Relaxed structures from a DFT study of the etch step (*O)2Si(OH)2 + H2O(g) → (*O)Si(OH)3 + *OH (H2O breaking the Si-O back bond, with a neighbouring group of the surface as the proton's relay; once the site has reacted with 1 H2O) on amorphous Si2N2O with 1.7 NH2, 3.4 OH and 3.4 NH per nm²

They can include metastable forms, forms that only their symmetry keeps from distorting, and reference structures, such as a clean host or a free molecule. Many lattices were held, and may come from another functional. Learned potentials proposed many of the starting structures, and made any amorphous part.

A slab (27 H, 37 N, 21 O and 35 Si atoms), relaxed in r2SCAN+rVV10 with the first 43 atoms held:
120
Lattice="10.922 0 0 0.0679 10.7905 0 0 0 27.5" pbc="T T F"
H 0.708 9.594 6
H 10.115 7.177 6.79
N 0.896 10.101 6.853
H 7.609 5.787 6.981
H 4.85 7.588 7.139
H 3.106 3.447 7.18
H 0.412 4.178 7.151
H 6.426 8.573 7.28
H 3.903 5.499 7.486
H 7.761 3.693 7.649
O 9.733 1.228 7.785
H 4.053 0.94 7.923
N 7.094 8.241 7.956
Si 10.594 10.637 7.956
N 2.712 3.195 8.079
Si 4.576 6.609 8.206
Si 7.427 6.565 8.23
Si 10.137 7.73 8.165
N 9.49 9.339 8.226
N 7.232 0.273 8.261
Si 1.631 9.395 8.302
H 3.095 9.39 8.338
N 7.762 3.069 8.437
Si 1.142 3.917 8.402
H 6.286 0.528 8.525
Si 8.35 1.501 8.583
N 0.922 7.84 8.628
Si 3.59 1.934 8.909
Si 7.85 9.495 8.861
N 6.018 6.035 9.082
N 8.939 6.819 9.06
N 0.775 10.541 9.269
N 3.588 7.161 9.469
O 0.424 2.97 9.571
N 1.164 5.246 9.554
Si 1.85 6.815 9.665
O 4.874 2.335 9.835
O 2.588 1.441 10.069
Si 8.107 3.356 10.133
N 8.503 1.684 10.305
N 9.365 4.446 10.44
Si 9.002 6.091 10.548
Si 0.161 4.258 10.594
Si 1.46 0.439 10.608
N 7.65 9.652 10.607
Si 6.16 5.46 10.726
N 6.683 3.827 10.952
Si 7.759 0.533 11.236
Si 3.835 7.163 11.187
Si 5.56 2.568 11.303
O 10.342 6.593 11.291
N 2.105 7.25 11.346
O 2.461 10.033 11.262
N 7.518 6.311 11.384
O 4.785 5.865 11.493
N 0.425 1.031 11.885
N 6.266 1.102 11.937
N 0.14 9.103 12.04
O 4.412 8.355 12.133
Si 1.811 8.779 12.055
N 0.412 3.997 12.332
Si 7.961 9.221 12.319
O 4.652 3.327 12.398
Si 10.432 7.642 12.539
N 8.796 10.74 12.518
Si 10.46 10.598 12.66
Si 0.848 2.392 12.878
Si 8.006 6.431 13.017
N 8.833 7.925 12.952
N 2.467 2.185 13.282
Si 5.934 0.219 13.435
N 6.645 9.362 13.423
Si 4.001 8.981 13.641
Si 3.674 3.343 13.669
Si 10.759 5.086 13.697
N 8.998 5.177 13.74
N 0.376 6.751 13.692
N 2.323 8.679 13.7
N 4.339 10.685 13.73
O 3.162 4.805 14.124
O 0.033 2.077 14.317
N 6.895 6.504 14.298
O 10.675 10.418 14.286
Si 3.216 1.068 14.402
O 6.667 1.08 14.612
Si 6.446 8.137 14.706
Si 1.385 7.681 14.765
O 6.86 3.808 14.935
N 4.144 2.386 15.003
H 9.322 2.351 15.023
Si 7.766 5.165 15.008
N 4.778 8.231 14.951
N 0.592 4.575 15.15
Si 0.371 0.738 15.254
N 2.031 0.475 15.45
H 4.254 7.479 15.398
Si 7.126 2.308 15.544
H 0.357 3.662 15.512
Si 2.233 5.023 15.482
H 10.718 9.019 15.557
O 8.739 2.293 15.804
H 4.82 2.412 15.75
N 2.359 6.692 15.773
O 0.514 8.472 15.901
O 7.366 8.455 16.031
H 2.326 10.528 16.107
H 7.228 9.31 16.451
H 3.149 3.353 16.571
N 8.325 5.492 16.606
O 10.646 0.783 16.725
H 9.762 1.191 16.737
H 2.21 6.935 16.748
O 2.74 4.205 16.785
H 9.266 5.14 16.771
H 8.338 6.497 16.782
O 6.361 2.105 16.948
H 6.524 2.802 17.642
H 7.42 4.661 17.964
O 6.935 4.075 18.6
H 7.571 3.853 19.287

A slab (27 H, 37 N, 21 O and 35 Si atoms), relaxed in r2SCAN+rVV10 with the first 43 atoms held:
120
Lattice="10.922 0 0 0.0679 10.7905 0 0 0 27.5" pbc="T T F"
H 0.708 9.594 6
H 10.115 7.177 6.79
N 0.896 10.101 6.853
H 7.609 5.787 6.981
H 4.85 7.588 7.139
H 3.106 3.447 7.18
H 0.412 4.178 7.151
H 6.426 8.573 7.28
H 3.903 5.499 7.486
H 7.761 3.693 7.649
O 9.733 1.228 7.785
H 4.053 0.94 7.923
N 7.094 8.241 7.956
Si 10.594 10.637 7.956
N 2.712 3.195 8.079
Si 4.576 6.609 8.206
Si 7.427 6.565 8.23
Si 10.137 7.73 8.165
N 9.49 9.339 8.226
N 7.232 0.273 8.261
Si 1.631 9.395 8.302
H 3.095 9.39 8.338
N 7.762 3.069 8.437
Si 1.142 3.917 8.402
H 6.286 0.528 8.525
Si 8.35 1.501 8.583
N 0.922 7.84 8.628
Si 3.59 1.934 8.909
Si 7.85 9.495 8.861
N 6.018 6.035 9.082
N 8.939 6.819 9.06
N 0.775 10.541 9.269
N 3.588 7.161 9.469
O 0.424 2.97 9.571
N 1.164 5.246 9.554
Si 1.85 6.815 9.665
O 4.874 2.335 9.835
O 2.588 1.441 10.069
Si 8.107 3.356 10.133
N 8.503 1.684 10.305
N 9.365 4.446 10.44
Si 9.002 6.091 10.548
Si 0.161 4.258 10.594
Si 1.454 0.444 10.608
N 7.66 9.648 10.617
Si 6.157 5.46 10.726
N 6.685 3.829 10.952
Si 7.751 0.536 11.243
Si 3.839 7.181 11.186
Si 5.563 2.563 11.302
O 10.335 6.612 11.291
N 2.107 7.265 11.345
O 2.45 10.044 11.275
N 7.516 6.315 11.384
O 4.791 5.885 11.498
N 0.403 1.035 11.875
N 6.251 1.087 11.927
O 4.424 8.379 12.125
Si 1.809 8.788 12.068
N 0.136 9.113 12.082
N 0.438 4.003 12.316
Si 7.949 9.224 12.34
O 4.644 3.354 12.366
N 8.781 10.744 12.542
Si 10.424 7.647 12.551
Si 10.45 10.615 12.679
Si 0.842 2.391 12.862
Si 8.01 6.421 13.012
N 8.822 7.921 12.978
N 2.462 2.177 13.237
Si 5.942 0.267 13.486
N 6.666 9.368 13.492
Si 3.645 3.357 13.618
Si 4.021 8.988 13.644
Si 10.791 5.078 13.657
N 9.032 5.161 13.674
N 0.385 6.746 13.682
N 2.34 8.679 13.706
N 4.345 10.689 13.762
O 3.093 4.813 14.07
O 0.03 2.129 14.294
N 6.918 6.4 14.326
O 10.659 10.471 14.317
Si 3.221 1.096 14.392
O 6.579 1.257 14.57
Si 6.456 8.074 14.727
Si 1.397 7.678 14.756
Si 7.827 5.009 14.909
N 4.786 8.168 14.926
N 4.113 2.446 14.976
O 7.146 3.59 15.121
H 8.264 0.066 15.233
N 0.547 4.601 15.166
Si 0.365 0.831 15.255
N 2.02 0.541 15.444
H 4.233 7.435 15.37
H 0.321 3.659 15.462
Si 2.214 5.01 15.465
H 10.809 9.113 15.464
H 4.933 2.429 15.563
N 2.348 6.677 15.773
Si 7.33 2.014 15.901
O 0.487 8.464 15.863
O 8.247 0.542 16.075
O 7.372 8.34 16.068
H 2.31 10.64 16.15
H 9.645 5.625 16.319
H 3.229 3.345 16.404
H 7.406 9.245 16.409
N 8.65 5.43 16.5
H 9.658 0.615 16.618
O 10.631 0.869 16.722
O 2.759 4.148 16.719
H 2.222 6.927 16.749
O 8.486 2.812 16.946
O 6.052 1.914 16.955
H 8.608 4.527 17.04
H 8.242 6.238 16.973
H 9.237 2.282 17.24
H 6.223 2.342 17.796

A slab (27 H, 37 N, 21 O and 35 Si atoms), relaxed in r2SCAN+rVV10 with the first 43 atoms held:
120
Lattice="10.922 0 0 0.0679 10.7905 0 0 0 27.5" pbc="T T F"
H 0.708 9.594 6
H 10.115 7.177 6.79
N 0.896 10.101 6.853
H 7.609 5.787 6.981
H 4.85 7.588 7.139
H 3.106 3.447 7.18
H 0.412 4.178 7.151
H 6.426 8.573 7.28
H 3.903 5.499 7.486
H 7.761 3.693 7.649
O 9.733 1.228 7.785
H 4.053 0.94 7.923
N 7.094 8.241 7.956
Si 10.594 10.637 7.956
N 2.712 3.195 8.079
Si 4.576 6.609 8.206
Si 7.427 6.565 8.23
Si 10.137 7.73 8.165
N 9.49 9.339 8.226
N 7.232 0.273 8.261
Si 1.631 9.395 8.302
H 3.095 9.39 8.338
N 7.762 3.069 8.437
Si 1.142 3.917 8.402
H 6.286 0.528 8.525
Si 8.35 1.501 8.583
N 0.922 7.84 8.628
Si 3.59 1.934 8.909
Si 7.85 9.495 8.861
N 6.018 6.035 9.082
N 8.939 6.819 9.06
N 0.775 10.541 9.269
N 3.588 7.161 9.469
O 0.424 2.97 9.571
N 1.164 5.246 9.554
Si 1.85 6.815 9.665
O 4.874 2.335 9.835
O 2.588 1.441 10.069
Si 8.107 3.356 10.133
N 8.503 1.684 10.305
N 9.365 4.446 10.44
Si 9.002 6.091 10.548
Si 0.161 4.258 10.594
Si 1.458 0.44 10.607
N 7.656 9.643 10.614
Si 6.159 5.462 10.726
N 6.685 3.829 10.951
Si 7.75 0.531 11.232
Si 3.841 7.182 11.188
Si 5.566 2.563 11.297
O 10.337 6.605 11.29
N 2.11 7.262 11.347
O 2.457 10.041 11.275
N 7.518 6.315 11.385
O 4.791 5.883 11.497
N 0.41 1.03 11.873
N 6.248 1.082 11.907
O 4.424 8.376 12.138
Si 1.812 8.785 12.067
N 0.139 9.106 12.071
N 0.417 3.997 12.325
Si 7.954 9.226 12.337
O 4.652 3.344 12.374
Si 10.424 7.642 12.547
N 8.786 10.744 12.526
Si 10.451 10.609 12.667
Si 0.84 2.386 12.864
Si 7.997 6.426 13.021
N 8.824 7.921 12.972
N 2.463 2.174 13.247
Si 5.961 0.282 13.472
N 6.675 9.392 13.493
Si 3.647 3.35 13.618
Si 10.749 5.066 13.678
N 8.983 5.151 13.714
N 0.368 6.736 13.687
N 2.337 8.678 13.709
Si 4.02 8.996 13.654
N 4.364 10.7 13.778
O 3.077 4.797 14.066
O 0.052 2.102 14.293
N 6.893 6.452 14.312
O 10.647 10.444 14.306
Si 3.216 1.091 14.398
O 6.649 1.326 14.499
Si 6.454 8.107 14.728
Si 1.39 7.667 14.756
Si 7.739 5.028 14.94
N 4.124 2.436 14.99
N 4.785 8.206 14.953
Si 0.355 0.796 15.243
O 6.847 3.746 15.212
N 0.526 4.597 15.179
H 8.262 0.041 15.374
N 2.014 0.526 15.449
H 5.046 2.384 15.38
H 4.253 7.446 15.375
H 0.291 3.658 15.473
Si 2.199 4.997 15.463
H 10.792 9.088 15.465
Si 7.39 2.068 15.814
N 2.343 6.664 15.768
O 0.484 8.454 15.867
O 8.841 2.89 16.063
O 7.388 8.373 16.062
O 8.111 0.482 16.223
H 2.314 10.627 16.154
H 3.257 3.335 16.349
H 9.602 5.497 16.345
H 9.557 2.352 16.434
H 7.431 9.279 16.413
N 8.59 5.649 16.477
H 8.407 6.658 16.595
H 9.608 0.578 16.68
O 10.584 0.851 16.695
O 2.755 4.113 16.696
H 2.227 6.918 16.744
O 6.377 2.072 17.118
H 5.941 2.913 17.276
H 8.318 5.135 17.313

A slab (27 H, 37 N, 21 O and 35 Si atoms), relaxed in r2SCAN+rVV10 with the first 43 atoms held:
120
Lattice="10.922 0 0 0.0679 10.7905 0 0 0 27.5" pbc="T T F"
H 0.708 9.594 6
H 10.115 7.177 6.79
N 0.896 10.101 6.853
H 7.609 5.787 6.981
H 4.85 7.588 7.139
H 3.106 3.447 7.18
H 0.412 4.178 7.151
H 6.426 8.573 7.28
H 3.903 5.499 7.486
H 7.761 3.693 7.649
O 9.733 1.228 7.785
H 4.053 0.94 7.923
N 7.094 8.241 7.956
Si 10.594 10.637 7.956
N 2.712 3.195 8.079
Si 4.576 6.609 8.206
Si 7.427 6.565 8.23
Si 10.137 7.73 8.165
N 9.49 9.339 8.226
N 7.232 0.273 8.261
Si 1.631 9.395 8.302
H 3.095 9.39 8.338
N 7.762 3.069 8.437
Si 1.142 3.917 8.402
H 6.286 0.528 8.525
Si 8.35 1.501 8.583
N 0.922 7.84 8.628
Si 3.59 1.934 8.909
Si 7.85 9.495 8.861
N 6.018 6.035 9.082
N 8.939 6.819 9.06
N 0.775 10.541 9.269
N 3.588 7.161 9.469
O 0.424 2.97 9.571
N 1.164 5.246 9.554
Si 1.85 6.815 9.665
O 4.874 2.335 9.835
O 2.588 1.441 10.069
Si 8.107 3.356 10.133
N 8.503 1.684 10.305
N 9.365 4.446 10.44
Si 9.002 6.091 10.548
Si 0.161 4.258 10.594
Si 1.454 0.443 10.609
N 7.685 9.654 10.597
Si 6.162 5.456 10.732
N 6.691 3.827 10.939
Si 3.825 7.147 11.177
O 2.449 10.021 11.232
Si 7.788 0.534 11.259
Si 5.575 2.569 11.288
O 10.347 6.614 11.274
N 2.093 7.249 11.34
N 7.525 6.279 11.441
O 4.785 5.861 11.491
N 0.433 1.035 11.906
N 6.274 1.096 11.919
Si 1.811 8.783 12.045
O 4.401 8.346 12.092
N 0.147 9.124 12.128
O 4.675 3.377 12.347
N 0.422 4.021 12.325
Si 7.979 9.18 12.28
Si 10.447 7.633 12.546
N 8.798 10.704 12.547
Si 10.464 10.629 12.723
Si 0.878 2.42 12.862
N 8.852 7.906 12.957
Si 8.009 6.404 13.09
N 2.505 2.224 13.218
Si 5.855 0.124 13.315
N 6.604 9.29 13.293
Si 3.702 3.374 13.616
Si 3.995 8.97 13.592
N 4.259 10.664 13.559
Si 10.83 5.084 13.717
N 0.427 6.742 13.677
N 2.336 8.671 13.678
N 9.075 5.247 13.89
O 3.193 4.834 14.093
O 8.176 2.477 14.191
H 8.49 3.392 14.237
Si 3.27 1.099 14.318
O 0.114 2.18 14.303
O 10.646 10.557 14.396
N 7.047 6.625 14.481
O 6.381 0.717 14.706
Si 1.45 7.665 14.729
Si 6.453 8.24 14.7
N 4.231 2.406 14.913
N 4.782 8.252 14.907
N 0.661 4.605 15.177
Si 0.454 0.927 15.285
H 0.071 9.259 15.317
H 8.905 0.038 15.438
N 2.093 0.538 15.393
Si 7.458 1.684 15.402
Si 8.229 5.695 15.402
H 4.278 7.517 15.397
H 5.073 2.429 15.479
Si 2.308 5.024 15.485
H 0.351 3.75 15.615
N 2.396 6.702 15.772
O 0.505 8.508 15.781
H 10.059 7.362 16.01
O 7.295 8.792 16.004
O 8.442 0.555 16.122
H 2.413 10.7 16.146
H 7.322 9.746 16.184
N 9.2 6.922 16.388
O 6.71 2.526 16.529
H 3.365 3.399 16.502
O 7.879 4.666 16.492
H 7.124 3.48 16.613
H 8.557 7.715 16.579
H 2.321 6.973 16.746
O 10.864 1.086 16.796
O 2.872 4.2 16.752
H 9.895 1.028 16.907
H 9.437 6.458 17.262

A slab (27 H, 37 N, 21 O and 35 Si atoms), relaxed in r2SCAN+rVV10 with the first 43 atoms held:
120
Lattice="10.922 0 0 0.0679 10.7905 0 0 0 27.5" pbc="T T F"
H 0.708 9.594 6
H 10.115 7.177 6.79
N 0.896 10.101 6.853
H 7.609 5.787 6.981
H 4.85 7.588 7.139
H 3.106 3.447 7.18
H 0.412 4.178 7.151
H 6.426 8.573 7.28
H 3.903 5.499 7.486
H 7.761 3.693 7.649
O 9.733 1.228 7.785
H 4.053 0.94 7.923
N 7.094 8.241 7.956
Si 10.594 10.637 7.956
N 2.712 3.195 8.079
Si 4.576 6.609 8.206
Si 7.427 6.565 8.23
Si 10.137 7.73 8.165
N 9.49 9.339 8.226
N 7.232 0.273 8.261
Si 1.631 9.395 8.302
H 3.095 9.39 8.338
N 7.762 3.069 8.437
Si 1.142 3.917 8.402
H 6.286 0.528 8.525
Si 8.35 1.501 8.583
N 0.922 7.84 8.628
Si 3.59 1.934 8.909
Si 7.85 9.495 8.861
N 6.018 6.035 9.082
N 8.939 6.819 9.06
N 0.775 10.541 9.269
N 3.588 7.161 9.469
O 0.424 2.97 9.571
N 1.164 5.246 9.554
Si 1.85 6.815 9.665
O 4.874 2.335 9.835
O 2.588 1.441 10.069
Si 8.107 3.356 10.133
N 8.503 1.684 10.305
N 9.365 4.446 10.44
Si 9.002 6.091 10.548
Si 0.161 4.258 10.594
Si 1.451 0.447 10.606
N 7.652 9.659 10.61
Si 6.16 5.462 10.731
N 6.686 3.827 10.949
Si 3.835 7.185 11.18
Si 7.769 0.539 11.262
Si 5.563 2.569 11.301
O 10.35 6.611 11.266
N 2.103 7.268 11.341
O 2.455 10.045 11.255
N 7.524 6.293 11.413
O 4.8 5.903 11.506
N 0.419 1.04 11.883
N 6.28 1.121 11.992
O 4.395 8.402 12.098
Si 1.809 8.798 12.051
N 0.141 9.123 12.093
O 4.62 3.386 12.318
N 0.444 4.016 12.31
Si 7.967 9.2 12.314
Si 10.444 7.637 12.531
N 8.795 10.721 12.538
Si 10.46 10.625 12.699
Si 0.852 2.409 12.856
Si 8.024 6.399 13.049
N 8.849 7.91 12.952
N 2.472 2.207 13.266
N 6.637 9.312 13.406
Si 5.935 0.179 13.46
Si 3.665 3.381 13.601
Si 3.995 8.992 13.619
Si 10.817 5.073 13.68
N 0.423 6.738 13.658
N 2.321 8.709 13.695
N 4.328 10.686 13.736
N 9.074 5.215 13.786
O 3.152 4.84 14.081
O 10.932 2.173 14.257
O 10.681 10.518 14.346
Si 3.25 1.121 14.401
N 7.031 6.539 14.421
O 6.651 0.895 14.73
Si 1.409 7.68 14.726
Si 6.42 8.126 14.711
N 4.235 2.45 14.913
N 4.751 8.15 14.875
N 0.621 4.597 15.159
Si 0.352 0.926 15.26
Si 8.156 5.465 15.265
H 4.209 7.415 15.327
H 10.913 9.235 15.309
H 5.095 2.533 15.44
N 2.023 0.63 15.466
Si 2.262 5.028 15.47
H 0.32 3.721 15.562
N 2.35 6.705 15.766
O 0.413 8.474 15.77
H 9.895 7.194 15.944
O 7.134 8.592 16.142
O 7.752 4.355 16.249
H 2.313 10.786 16.224
Si 6.726 0.957 16.346
N 9.15 6.613 16.365
H 3.346 3.426 16.492
H 8.319 10.182 16.495
O 10.649 1.066 16.722
H 7.036 3.244 16.652
O 2.829 4.212 16.744
H 2.288 6.974 16.741
H 6.5 9.141 16.651
O 8.159 0.302 16.821
H 9.682 0.916 16.836
H 8.49 7.27 16.797
O 6.479 2.398 16.947
O 5.598 10.737 16.909
H 9.581 6.04 17.089
H 5.201 0.189 17.78

A slab (27 H, 37 N, 21 O and 35 Si atoms), relaxed in r2SCAN+rVV10 with the first 43 atoms held:
120
Lattice="10.922 0 0 0.0679 10.7905 0 0 0 27.5" pbc="T T F"
H 0.708 9.594 6
H 10.115 7.177 6.79
N 0.896 10.101 6.853
H 7.609 5.787 6.981
H 4.85 7.588 7.139
H 3.106 3.447 7.18
H 0.412 4.178 7.151
H 6.426 8.573 7.28
H 3.903 5.499 7.486
H 7.761 3.693 7.649
O 9.733 1.228 7.785
H 4.053 0.94 7.923
N 7.094 8.241 7.956
Si 10.594 10.637 7.956
N 2.712 3.195 8.079
Si 4.576 6.609 8.206
Si 7.427 6.565 8.23
Si 10.137 7.73 8.165
N 9.49 9.339 8.226
N 7.232 0.273 8.261
Si 1.631 9.395 8.302
H 3.095 9.39 8.338
N 7.762 3.069 8.437
Si 1.142 3.917 8.402
H 6.286 0.528 8.525
Si 8.35 1.501 8.583
N 0.922 7.84 8.628
Si 3.59 1.934 8.909
Si 7.85 9.495 8.861
N 6.018 6.035 9.082
N 8.939 6.819 9.06
N 0.775 10.541 9.269
N 3.588 7.161 9.469
O 0.424 2.97 9.571
N 1.164 5.246 9.554
Si 1.85 6.815 9.665
O 4.874 2.335 9.835
O 2.588 1.441 10.069
Si 8.107 3.356 10.133
N 8.503 1.684 10.305
N 9.365 4.446 10.44
Si 9.002 6.091 10.548
Si 0.161 4.258 10.594
Si 1.45 0.448 10.606
N 7.645 9.661 10.607
Si 6.158 5.459 10.731
N 6.685 3.824 10.948
Si 3.836 7.183 11.177
Si 7.769 0.538 11.259
Si 5.565 2.566 11.297
O 10.349 6.601 11.281
N 2.105 7.265 11.34
O 2.453 10.045 11.251
N 7.522 6.28 11.423
O 4.797 5.898 11.505
N 0.414 1.041 11.88
N 6.285 1.124 11.996
Si 1.804 8.795 12.045
O 4.411 8.406 12.077
N 0.136 9.12 12.074
O 4.619 3.376 12.314
N 0.44 4.025 12.312
Si 7.966 9.2 12.31
Si 10.441 7.641 12.54
N 8.793 10.722 12.533
Si 10.458 10.618 12.691
Si 0.836 2.413 12.857
N 8.84 7.907 12.937
Si 8.021 6.39 13.06
N 2.458 2.213 13.262
N 6.639 9.322 13.406
Si 5.932 0.181 13.455
Si 3.656 3.378 13.588
Si 4.001 8.993 13.595
Si 10.842 5.097 13.687
N 0.433 6.768 13.676
N 2.332 8.713 13.678
N 4.325 10.689 13.723
N 9.098 5.239 13.823
O 3.174 4.845 14.066
O 10.919 2.167 14.259
O 10.67 10.498 14.332
Si 3.231 1.113 14.384
N 7.059 6.563 14.461
O 6.63 0.893 14.75
Si 1.435 7.702 14.742
Si 6.42 8.145 14.718
N 4.75 8.144 14.85
N 4.218 2.442 14.904
N 0.66 4.594 15.147
Si 0.333 0.904 15.246
Si 8.331 5.705 15.335
H 4.199 7.418 15.306
H 5.104 2.49 15.378
H 10.918 9.193 15.419
N 2.008 0.619 15.452
H 0.36 3.717 15.546
Si 2.295 5.034 15.464
N 2.392 6.707 15.759
O 0.567 8.532 15.852
H 2.275 10.681 16.129
O 7.819 4.404 16.213
O 7.075 8.65 16.158
Si 6.68 0.884 16.363
H 3.36 3.403 16.438
H 10.187 6.734 16.388
N 9.184 6.633 16.47
H 6.935 3.114 16.583
H 8.225 10.099 16.604
O 10.608 1.043 16.702
O 2.88 4.204 16.721
H 2.309 6.97 16.735
H 8.772 7.527 16.701
H 6.382 9.084 16.689
H 9.652 0.845 16.815
O 8.098 0.243 16.871
O 5.504 10.749 16.932
O 6.46 2.347 16.979
H 8.158 4.542 17.108
H 5.042 0.277 17.75

A slab (27 H, 37 N, 21 O and 35 Si atoms), relaxed in r2SCAN+rVV10 with the first 43 atoms held:
120
Lattice="10.922 0 0 0.0679 10.7905 0 0 0 27.5" pbc="T T F"
H 0.708 9.594 6
H 10.115 7.177 6.79
N 0.896 10.101 6.853
H 7.609 5.787 6.981
H 4.85 7.588 7.139
H 3.106 3.447 7.18
H 0.412 4.178 7.151
H 6.426 8.573 7.28
H 3.903 5.499 7.486
H 7.761 3.693 7.649
O 9.733 1.228 7.785
H 4.053 0.94 7.923
N 7.094 8.241 7.956
Si 10.594 10.637 7.956
N 2.712 3.195 8.079
Si 4.576 6.609 8.206
Si 7.427 6.565 8.23
Si 10.137 7.73 8.165
N 9.49 9.339 8.226
N 7.232 0.273 8.261
Si 1.631 9.395 8.302
H 3.095 9.39 8.338
N 7.762 3.069 8.437
Si 1.142 3.917 8.402
H 6.286 0.528 8.525
Si 8.35 1.501 8.583
N 0.922 7.84 8.628
Si 3.59 1.934 8.909
Si 7.85 9.495 8.861
N 6.018 6.035 9.082
N 8.939 6.819 9.06
N 0.775 10.541 9.269
N 3.588 7.161 9.469
O 0.424 2.97 9.571
N 1.164 5.246 9.554
Si 1.85 6.815 9.665
O 4.874 2.335 9.835
O 2.588 1.441 10.069
Si 8.107 3.356 10.133
N 8.503 1.684 10.305
N 9.365 4.446 10.44
Si 9.002 6.091 10.548
Si 0.161 4.258 10.594
Si 1.458 0.44 10.608
N 7.65 9.651 10.605
Si 6.162 5.46 10.727
N 6.684 3.826 10.952
Si 7.76 0.532 11.235
Si 3.835 7.16 11.187
Si 5.564 2.566 11.299
O 10.341 6.594 11.293
N 2.105 7.249 11.347
O 2.46 10.034 11.261
N 7.522 6.307 11.388
O 4.786 5.863 11.492
N 0.42 1.031 11.885
N 6.268 1.103 11.939
N 0.14 9.101 12.04
O 4.411 8.353 12.133
Si 1.81 8.779 12.052
N 0.398 4.003 12.337
Si 7.959 9.22 12.316
O 4.651 3.319 12.392
Si 10.432 7.641 12.542
N 8.793 10.738 12.517
Si 10.457 10.596 12.659
Si 0.831 2.397 12.878
Si 8.01 6.433 13.022
N 8.834 7.928 12.956
N 2.452 2.196 13.272
Si 5.93 0.214 13.431
N 6.637 9.359 13.412
Si 4 8.984 13.637
Si 3.667 3.344 13.653
Si 10.754 5.086 13.717
N 0.375 6.751 13.699
N 2.323 8.68 13.698
N 4.331 10.69 13.717
N 8.994 5.192 13.781
O 3.179 4.82 14.099
O 0.015 2.078 14.313
N 6.869 6.504 14.274
O 10.664 10.413 14.285
Si 3.198 1.067 14.383
O 6.659 1.053 14.627
Si 6.443 8.138 14.697
O 6.838 3.776 14.849
Si 1.387 7.687 14.764
N 4.114 2.388 15
H 9.299 2.351 15.034
Si 7.704 5.156 15.004
N 4.777 8.248 14.956
N 0.632 4.564 15.146
Si 0.356 0.74 15.247
N 2.017 0.473 15.432
H 4.249 7.503 15.409
Si 7.105 2.311 15.529
Si 2.26 5.04 15.46
H 0.347 3.699 15.58
H 10.712 9.004 15.575
H 4.837 2.365 15.703
O 8.713 2.294 15.813
N 2.374 6.704 15.772
O 0.526 8.475 15.907
O 7.381 8.453 16.007
H 2.31 10.513 16.075
H 7.272 9.318 16.416
H 3.154 3.339 16.478
O 10.641 0.787 16.722
O 2.854 4.23 16.748
N 8.017 5.455 16.652
H 2.189 6.933 16.745
H 9.756 1.191 16.751
O 6.331 2.17 16.934
H 8.308 6.405 16.864
H 8.575 4.789 17.171
H 6.068 3.004 17.418
H 6.193 5.06 17.543
H 4.673 4.656 17.59
O 5.548 4.459 17.961

A slab (27 H, 37 N, 21 O and 35 Si atoms), relaxed in r2SCAN+rVV10 with the first 43 atoms held:
120
Lattice="10.922 0 0 0.0679 10.7905 0 0 0 27.5" pbc="T T F"
H 0.708 9.594 6
H 10.115 7.177 6.79
N 0.896 10.101 6.853
H 7.609 5.787 6.981
H 4.85 7.588 7.139
H 3.106 3.447 7.18
H 0.412 4.178 7.151
H 6.426 8.573 7.28
H 3.903 5.499 7.486
H 7.761 3.693 7.649
O 9.733 1.228 7.785
H 4.053 0.94 7.923
N 7.094 8.241 7.956
Si 10.594 10.637 7.956
N 2.712 3.195 8.079
Si 4.576 6.609 8.206
Si 7.427 6.565 8.23
Si 10.137 7.73 8.165
N 9.49 9.339 8.226
N 7.232 0.273 8.261
Si 1.631 9.395 8.302
H 3.095 9.39 8.338
N 7.762 3.069 8.437
Si 1.142 3.917 8.402
H 6.286 0.528 8.525
Si 8.35 1.501 8.583
N 0.922 7.84 8.628
Si 3.59 1.934 8.909
Si 7.85 9.495 8.861
N 6.018 6.035 9.082
N 8.939 6.819 9.06
N 0.775 10.541 9.269
N 3.588 7.161 9.469
O 0.424 2.97 9.571
N 1.164 5.246 9.554
Si 1.85 6.815 9.665
O 4.874 2.335 9.835
O 2.588 1.441 10.069
Si 8.107 3.356 10.133
N 8.503 1.684 10.305
N 9.365 4.446 10.44
Si 9.002 6.091 10.548
Si 0.161 4.258 10.594
Si 1.454 0.444 10.613
N 7.642 9.643 10.596
Si 6.155 5.456 10.723
N 6.686 3.827 10.945
Si 7.772 0.529 11.24
Si 3.833 7.164 11.186
Si 5.573 2.559 11.291
O 10.339 6.6 11.294
N 2.103 7.255 11.346
O 2.457 10.036 11.263
N 7.515 6.301 11.392
O 4.783 5.864 11.491
N 0.425 1.04 11.897
N 6.252 1.076 11.903
O 4.415 8.353 12.134
Si 1.81 8.784 12.06
N 0.142 9.114 12.069
N 0.412 4.008 12.339
Si 7.959 9.202 12.295
O 4.7 3.334 12.407
Si 10.43 7.65 12.544
N 8.796 10.695 12.504
Si 10.456 10.614 12.684
Si 0.856 2.399 12.894
Si 7.998 6.432 13.023
N 8.828 7.917 12.954
N 2.491 2.199 13.261
H 8.729 3.429 13.267
Si 5.92 0.205 13.393
O 8.487 2.49 13.423
N 6.641 9.358 13.405
Si 3.685 3.353 13.643
Si 4.004 8.982 13.64
Si 10.792 5.105 13.707
N 0.382 6.766 13.696
N 2.331 8.68 13.702
N 4.337 10.686 13.719
N 9.012 5.192 13.758
O 3.162 4.814 14.097
N 6.902 6.518 14.323
O 10.661 10.472 14.312
Si 3.229 1.082 14.388
O 0.13 2.122 14.357
O 6.591 1.108 14.599
Si 6.453 8.163 14.705
Si 7.641 2.331 14.79
Si 1.396 7.691 14.77
N 4.169 2.41 15.001
N 4.786 8.243 14.955
O 6.986 3.824 15.083
Si 7.809 5.241 15.079
N 0.602 4.6 15.171
Si 0.392 0.79 15.274
N 2.054 0.481 15.439
H 5.088 2.338 15.398
H 4.265 7.491 15.405
H 0.381 3.658 15.471
Si 2.254 5.027 15.475
H 10.772 9.084 15.534
N 2.372 6.697 15.773
O 0.524 8.49 15.895
O 7.389 8.507 16.011
H 2.351 10.51 16.067
O 8.428 2.01 16.18
H 7.397 9.421 16.313
H 3.3 3.372 16.403
N 8.396 5.623 16.645
O 10.671 0.826 16.74
H 9.752 1.168 16.716
O 2.819 4.166 16.723
H 2.222 6.936 16.75
H 9.37 5.361 16.79
H 8.309 6.617 16.852
H 8.068 2.503 16.976
H 7.706 4.337 17.801
O 7.553 3.444 18.197
H 6.615 3.409 18.414
